{"compound": "Tc2KCl11", "space_group": "P-1", "method": "r2SCAN+rVV10", "net spin moment [μB/atom]": 0.29}
{"compound": "GaPd2Ba5", "space_group": "I4/mcm", "method": "DFT (r2SCAN)", "net spin moment [μB/atom]": 0.06}
{"compound": "ZnCeSi", "space_group": "P-6m2", "method": "DFT (r2SCAN)", "net spin moment [μB/atom]": 0.00}
{"compound": "Ba6Zn2Ga", "space_group": "Immm", "method": "DFT (r2SCAN)", "net spin moment [μB/atom]": 0.07}
{"compound": "RuCo3Mn4", "space_group": "Pmmm", "method": "DFT (r2SCAN)", "net spin moment [μB/atom]": 1.92}
{"compound": "HgMg3Rb2F12", "space_group": "R-3m", "method": "DFT (r2SCAN)", "net spin moment [μB/atom]": 0.11}
{"compound": "ZnCoFe", "space_group": "I4mm", "method": "DFT (r2SCAN)", "net spin moment [μB/atom]": 1.53}
{"compound": "La3AgZn", "space_group": "Cmcm", "method": "DFT (r2SCAN)", "net spin moment [μB/atom]": 0.07}
{"compound": "PtMn4Ti5", "space_group": "P4/mmm", "method": "DFT (r2SCAN)", "net spin moment [μB/atom]": 0.00}
{"compound": "FeRh3Zn2", "space_group": "P4/mmm", "method": "DFT (r2SCAN)", "net spin moment [μB/atom]": 0.00}
{"compound": "Tl2Ra2Ca2Cu3O10", "space_group": "Imm2", "method": "DFT (r2SCAN)", "net spin moment [μB/atom]": 0.00}
{"compound": "Rh2KO4", "space_group": "Pm", "method": "DFT (r2SCAN)", "net spin moment [μB/atom]": 0.00}
{"compound": "In2ZrSc9", "space_group": "P4/mmm", "method": "DFT (r2SCAN)", "net spin moment [μB/atom]": 0.00}
{"compound": "GaNi4Yb", "space_group": "Cmmm", "method": "DFT (r2SCAN)", "net spin moment [μB/atom]": 0.00}
{"compound": "OsFeSr4O8", "space_group": "Cmmm", "method": "r2SCAN+U", "net spin moment [μB/atom]": 0.00}
{"compound": "GaCoLa2", "space_group": "P21/m", "method": "DFT (r2SCAN)", "net spin moment [μB/atom]": 0.00}
{"compound": "FeMn2S4", "space_group": "Imma", "method": "DFT (r2SCAN)", "net spin moment [μB/atom]": 0.57}
{"compound": "TcTl2BrCl6", "space_group": "P1", "method": "r2SCAN+rVV10", "net spin moment [μB/atom]": 0.20}
{"compound": "MnLaAs2", "space_group": "I4/mmm", "method": "DFT (r2SCAN)", "net spin moment [μB/atom]": 0.00}
{"compound": "Sr3MgTc2O9", "space_group": "P-3m1", "method": "DFT (r2SCAN)", "net spin moment [μB/atom]": 0.00}
{"compound": "Ga2Co4Y2Ca", "space_group": "C2/m", "method": "DFT (r2SCAN)", "net spin moment [μB/atom]": 0.58}
{"compound": "Co2RuGaC", "space_group": "P4/mmm", "method": "DFT (r2SCAN)", "net spin moment [μB/atom]": 0.00}
{"compound": "Ga4CuMnSc2", "space_group": "Amm2", "method": "DFT (r2SCAN)", "net spin moment [μB/atom]": 0.00}
{"compound": "ZnPt2Ni", "space_group": "Pmmm", "method": "DFT (r2SCAN)", "net spin moment [μB/atom]": 0.00}